crystal; space group; case; functional; result
TaNbCN; No. 156; -; LAK; mean density of states in a window of roughly ±0.4 eV centred on EF 0.378 states/eV per atom
Nb; -; -; r2SCAN+SOC; mean density of states in a window of roughly ±0.4 eV centred on EF 1.351 states/eV per atom
Co2PtCu4; R3m; under -3.6% of biaxial strain in the (0001) plane; vdW-DF2; "mean density of states in a window of roughly ±0.4 eV centred on EF 0.725 states/eV per atom; spin polarisation of the electronic states near the Fermi level -55.38 %; largest atomic spin magnetic moment 1.621 μB"
CoCu3; Cmcm; -; WC; "mean density of states in a window of roughly ±0.4 eV centred on EF 0.736 states/eV per atom; spin polarisation of the electronic states near the Fermi level -55.73 %; largest atomic spin magnetic moment 1.528 μB"